Simulation summary

1. HF₂⁻ attack on a Si(CH₃)₂(NH₂)-NHSiH₃ cluster representing SiCN with Si–N bond rupture in aqueous medium, 3 added explicit waters, c(etchant) = 1 mol/L, along the associative path: ωB97M-V/SMD//B3LYP-D4 (remark: this method missed its lab check; probably overstates the barrier, as another protonated group would leave first; ωB97M-V's Si-N barriers are far below those from measured etch rates) gas-phase electronic energy component of the Gibbs free energy of activation at 25 °C 94.8 kJ mol⁻¹, continuum solvation contribution to ΔG‡ at 25 °C -17.6 kJ mol⁻¹, ZPE correction to the activation free energy at 25 °C -3.1 kJ mol⁻¹, thermal enthalpy contribution to the Gibbs free energy of activation at 25 °C -3.7 kJ mol⁻¹, −TΔS‡ at 25 °C 8.6 kJ mol⁻¹
2. the aqueous cleavage of the Si-Si bond of Si(OSiH3)2(SiH3)-SiH3 (a cluster model of silicon under its native oxide) by F⁻, 3 further explicit waters, etchant at 1 mol/L, associative path: ωB97M-V/SMD//B3LYP-D4 (remark: this method missed its lab check; rough, as its top isn't a saddle) gas-phase electronic energy component of the Gibbs free energy of activation at 25 °C -23.2 kJ mol⁻¹, continuum solvation contribution to ΔG‡ at 25 °C 37.9 kJ mol⁻¹, ZPE correction to the activation free energy at 25 °C 4.2 kJ mol⁻¹, thermal enthalpy contribution to the Gibbs free energy of activation at 25 °C -0.2 kJ mol⁻¹, −TΔS‡ at 25 °C 53.3 kJ mol⁻¹
3. HCl-mediated Si–N bond cleavage in the Si(NHSiH₃)₃-NH₂ cluster model of SiN_x in water, 1 M pre-complexed etchant, +3 explicit H2O, associative route: ωB97M-V/SMD//B3LYP-D4 (remark: this method missed its lab check; ωB97M-V's Si-N barriers are far below those from measured etch rates) gas-phase electronic energy component of the Gibbs free energy of activation at 25 °C 17.3 kJ mol⁻¹, continuum solvation contribution to ΔG‡ at 25 °C 36.7 kJ mol⁻¹, ZPE correction to the activation free energy at 25 °C -2.5 kJ mol⁻¹, thermal enthalpy contribution to the Gibbs free energy of activation at 25 °C -0.7 kJ mol⁻¹, −TΔS‡ at 25 °C 4.7 kJ mol⁻¹
4. H₃O⁺-promoted hydrolysis of the Si–N bond of the Si3N4 model cluster Si(NHSiH₃)(NH₂)₂-NH₂ in water, 3 added explicit waters, c(etchant) = 1 mol/L, along the associative path: ωB97M-V/SMD//B3LYP-D4 (remark: this method missed its lab check; ωB97M-V's Si-N barriers are far below those from measured etch rates) gas-phase electronic energy component of the Gibbs free energy of activation at 25 °C 26.7 kJ mol⁻¹, continuum solvation contribution to ΔG‡ at 25 °C 18.2 kJ mol⁻¹, ZPE correction to the activation free energy at 25 °C -14.7 kJ mol⁻¹, thermal enthalpy contribution to the Gibbs free energy of activation at 25 °C 3.8 kJ mol⁻¹, −TΔS‡ at 25 °C -9.0 kJ mol⁻¹
5. HF₂⁻ attack on a SiH₂F-GeH₃ cluster representing SiGe with Si–Ge bond rupture in aqueous medium, 3 added explicit waters, c(etchant) = 1 mol/L, along the associative path: ωB97M-V/SMD//B3LYP-D4 (remark: this method missed its lab check; ωB97M-V's barriers for Ge and SiGe are far above those from measured etch rates) gas-phase electronic energy component of the Gibbs free energy of activation at 25 °C -61.9 kJ mol⁻¹, continuum solvation contribution to ΔG‡ at 25 °C 55.4 kJ mol⁻¹, ZPE correction to the activation free energy at 25 °C 4.8 kJ mol⁻¹, thermal enthalpy contribution to the Gibbs free energy of activation at 25 °C 3.0 kJ mol⁻¹, −TΔS‡ at 25 °C 43.8 kJ mol⁻¹
6. aqueous cleavage of the Ge-Si bond of Ge(OSiH3)2(SiH3)-SiH3 (a cluster model of SiGe under its native oxide) by HF, 3 added explicit waters, c(etchant) = 1 mol/L, along the associative path: ωB97M-V/SMD//B3LYP-D4 (remark: this method missed its lab check; ωB97M-V's barriers for Ge and SiGe are far above those from measured etch rates) gas-phase electronic energy component of the Gibbs free energy of activation at 25 °C 160.6 kJ mol⁻¹, continuum solvation contribution to ΔG‡ at 25 °C -61.5 kJ mol⁻¹, ZPE correction to the activation free energy at 25 °C 3.0 kJ mol⁻¹, thermal enthalpy contribution to the Gibbs free energy of activation at 25 °C 0.3 kJ mol⁻¹, −TΔS‡ at 25 °C 53.1 kJ mol⁻¹
7. the aqueous cleavage of the Ga-N bond of Ga(OH)2(H2O)-NHGa(OH)2(H2O) (a cluster model of GaN) by water (helped by NH3), 3 further explicit waters, etchant at 1 mol/L, hydrolysis: ωB97M-V/SMD//B3LYP-D4 (remark: this method missed its lab check; the metal has fewer neighbors than in many solids, so may react far more easily than its film; the metal may hold too few waters; ωB97M-V's barriers on metals are below measured ones; forms with a further bridge, which can be much lower, were left out) gas-phase electronic energy component of the Gibbs free energy of activation at 25 °C 63.0 kJ mol⁻¹, continuum solvation contribution to ΔG‡ at 25 °C 9.3 kJ mol⁻¹, ZPE correction to the activation free energy at 25 °C -8.9 kJ mol⁻¹, thermal enthalpy contribution to the Gibbs free energy of activation at 25 °C -1.6 kJ mol⁻¹, −TΔS‡ at 25 °C 3.2 kJ mol⁻¹
8. the aqueous cleavage of the Si-O bond of Si(OSi(OH)3)2(OH)-OSi(OH)3 (a cluster model of SiO2) by acid hydrolysis with H3O⁺, 3 further explicit waters, etchant at 1 mol/L, associative path: ωB97M-V/SMD//B3LYP-D4 (remark: this method missed its lab check; probably too high, as the hydronium must stay beside the bond) gas-phase electronic energy component of the Gibbs free energy of activation at 25 °C -67.1 kJ mol⁻¹, continuum solvation contribution to ΔG‡ at 25 °C 80.1 kJ mol⁻¹, ZPE correction to the activation free energy at 25 °C 12.7 kJ mol⁻¹, thermal enthalpy contribution to the Gibbs free energy of activation at 25 °C -6.9 kJ mol⁻¹, −TΔS‡ at 25 °C 74.1 kJ mol⁻¹
9. oxidation of the Si–H bond in the SiGe cluster model Si(GeH₃)(OH)₂–H by H₂O₂ in aqueous solution, microsolvated by 3 additional H2O, c(etchant) = 1 mol/L, oxidation in multiple steps: ωB97M-V/SMD//B3LYP-D4 (remark: this method missed its lab check) gas-phase electronic energy component of the Gibbs free energy of activation at 25 °C 8.9 kJ mol⁻¹, continuum solvation contribution to ΔG‡ at 25 °C 56.8 kJ mol⁻¹, ZPE correction to the activation free energy at 25 °C 1.7 kJ mol⁻¹, thermal enthalpy contribution to the Gibbs free energy of activation at 25 °C -4.8 kJ mol⁻¹, −TΔS‡ at 25 °C 61.6 kJ mol⁻¹
10. aqueous-phase scission of the silicon–oxygen bond in Si(OH)₃-OSiF₃ (a molecular model for SiO₂) by the F⁻ ion, 3 added explicit waters, c(etchant) = 1 mol/L, along the associative path: ωB97M-V/SMD//B3LYP-D4 (remark: this method missed its lab check) gas-phase electronic energy component of the Gibbs free energy of activation at 25 °C -158.0 kJ mol⁻¹, continuum solvation contribution to ΔG‡ at 25 °C 102.5 kJ mol⁻¹, ZPE correction to the activation free energy at 25 °C 16.4 kJ mol⁻¹, thermal enthalpy contribution to the Gibbs free energy of activation at 25 °C -5.7 kJ mol⁻¹, −TΔS‡ at 25 °C 69.1 kJ mol⁻¹
11. the aqueous oxidation of the Ge-Si bond of GeF3-SiH3 (a cluster model of SiGe) by peracetic acid, 3 further explicit waters, etchant at 1 mol/L, multistep oxidation: ωB97M-V/SMD//B3LYP-D4 (remark: this method missed its lab check; ωB97M-V's barriers for Ge and SiGe are far above those from measured etch rates) gas-phase electronic energy component of the Gibbs free energy of activation at 25 °C 105.6 kJ mol⁻¹, continuum solvation contribution to ΔG‡ at 25 °C -21.3 kJ mol⁻¹, ZPE correction to the activation free energy at 25 °C -7.3 kJ mol⁻¹, thermal enthalpy contribution to the Gibbs free energy of activation at 25 °C 0.7 kJ mol⁻¹, −TΔS‡ at 25 °C 0.1 kJ mol⁻¹
12. the aqueous oxidation of the Si-Si bond of SiF-Si across the dimer of a nine-atom cage cut from Si(100) and capped with H (a cluster model of silicon) by HO2⁻, 3 further explicit waters, etchant at 1 mol/L, multistep oxidation: ωB97M-V/SMD//B3LYP-D4 (remark: this method missed its lab check) gas-phase electronic energy component of the Gibbs free energy of activation at 25 °C 110.0 kJ mol⁻¹, continuum solvation contribution to ΔG‡ at 25 °C -51.6 kJ mol⁻¹, ZPE correction to the activation free energy at 25 °C -7.9 kJ mol⁻¹, thermal enthalpy contribution to the Gibbs free energy of activation at 25 °C -1.9 kJ mol⁻¹, −TΔS‡ at 25 °C 4.4 kJ mol⁻¹
13. aqueous-phase scission of the germanium–silicon bond in Ge(OH)₃-SiH₃ (a molecular model for SiGe) by the F⁻ ion, 3 added explicit waters, c(etchant) = 1 mol/L, along the associative path: ωB97M-V/SMD//B3LYP-D4 (remark: this method missed its lab check; ωB97M-V's barriers for Ge and SiGe are far above those from measured etch rates) gas-phase electronic energy component of the Gibbs free energy of activation at 25 °C -41.1 kJ mol⁻¹, continuum solvation contribution to ΔG‡ at 25 °C 112.8 kJ mol⁻¹, ZPE correction to the activation free energy at 25 °C 9.1 kJ mol⁻¹, thermal enthalpy contribution to the Gibbs free energy of activation at 25 °C -4.7 kJ mol⁻¹, −TΔS‡ at 25 °C 64.8 kJ mol⁻¹
14. H₃O⁺-promoted hydrolysis of the Si–N bond of the Si3N4 model cluster Si(NH₂)₃-NHSiH₃ in water, 3 added explicit waters, c(etchant) = 1 mol/L, along the associative path: ωB97M-V/SMD//B3LYP-D4 (remark: this method missed its lab check; probably overstates the barrier, as another protonated group would leave first; another path, with a much lower barrier, may be taken instead; ωB97M-V's Si-N barriers are far below those from measured etch rates) gas-phase electronic energy component of the Gibbs free energy of activation at 25 °C 77.8 kJ mol⁻¹, continuum solvation contribution to ΔG‡ at 25 °C -12.8 kJ mol⁻¹, ZPE correction to the activation free energy at 25 °C -8.6 kJ mol⁻¹, thermal enthalpy contribution to the Gibbs free energy of activation at 25 °C -4.8 kJ mol⁻¹, −TΔS‡ at 25 °C 11.1 kJ mol⁻¹
15. aqueous cleavage of the B-O bond of B(OH)2-OSi(OH)3 (a cluster model of borosilicate glass) by OH⁻ with N(CH3)4⁺, 1 M pre-complexed etchant, +3 explicit H2O, associative route: ωB97M-V/SMD//B3LYP-D4 (remark: this method missed its lab check) gas-phase electronic energy component of the Gibbs free energy of activation at 25 °C 80.3 kJ mol⁻¹, continuum solvation contribution to ΔG‡ at 25 °C -39.3 kJ mol⁻¹, ZPE correction to the activation free energy at 25 °C -4.1 kJ mol⁻¹, thermal enthalpy contribution to the Gibbs free energy of activation at 25 °C 1.2 kJ mol⁻¹, −TΔS‡ at 25 °C -2.5 kJ mol⁻¹
16. aqueous cleavage of the In-O bond of In(OH)2(H2O)-OZn(OH)(H2O)2 (a cluster model of an oxide of In, Ga, Zn or Sn, such as IGZO or ITO) by F⁻, 3 additional explicit water molecules, 1 M etchant, pathway in which the metal first binds the incoming group: ωB97M-V/SMD//B3LYP-D4 (remark: this method missed its lab check; the metal has fewer neighbors than in many solids, so may react far more easily than its film; the metal may hold too few waters; ωB97M-V's barriers on metals are below measured ones; forms with a further bridge, which can be much lower, were left out) gas-phase electronic energy component of the Gibbs free energy of activation at 25 °C 41.8 kJ mol⁻¹, continuum solvation contribution to ΔG‡ at 25 °C 1.8 kJ mol⁻¹, ZPE correction to the activation free energy at 25 °C -4.6 kJ mol⁻¹, thermal enthalpy contribution to the Gibbs free energy of activation at 25 °C -0.1 kJ mol⁻¹, −TΔS‡ at 25 °C -1.1 kJ mol⁻¹